DFT (r2SCAN) gives Al₃BaZn (space group I4mm) a volume of 23 Å3/atom.